Calculated properties

Q: What does DD-PBE0 on HSE06 geometries give for V_N in beta-Si3N4 (0 charge state, spin-1/2, at the N site with 3 Si neighbors at an average distance of 1.73 Å, near-Cs symmetry)?
A: The net spin magnetization summed over all N sites is 0.30 electrons and the net spin magnetization summed over all Si sites is 0.70 electrons.

Q: What does r2SCAN on HSE06 geometries give for V_N in sinoite (Si2N2O) (defect charge 0, electron spin 1/2, point symmetry ~C1) (remark: a lower, rearranged state exists; the state is in doubt)?
A: The net spin magnetization summed over all N sites is 0.18 electrons, the net spin magnetization summed over all O sites is 0.09 electrons and the net spin magnetization summed over all Si sites is 0.72 electrons.

Q: What does PBEsol on HSE06 geometries give for N_i in zincite (ZnO) (charge q = +1, electron spin 1, symmetry ≈ Cs)?
A: The net spin magnetization summed over all N sites is 1.05 electrons, the net spin magnetization summed over all O sites is 0.75 electrons and the net spin magnetization summed over all Zn sites is 0.20 electrons.

Task: estimate the PBEsol on HSE06 geometries result for N_Si in c-Si (q = 0, S = 1/2, approximately C_3v symmetry).
Answer: net spin magnetization summed over all N sites 0.06 electrons and net spin magnetization summed over all Si sites 0.94 electrons